Calculated properties

compound	symmetry	case	method	lattice parameter along the a axis [Å]	cell length c [Å]	ρ [g/cm³]	⟨d_NN⟩ [Å]	smallest first-neighbour distance of oxygen [Å]	longest O–neighbour distance in the first coordination sphere [Å]	observed
magnesium monoxide	R-3m, No. 166	under biaxial strain of +1.5% in the (0001) plane	GGA-PBEsol	3.009	59.07	3.467	2.123	2.115	2.167	unstrained MgO (magnesia, Fm-3m): density 3.58 g/cm³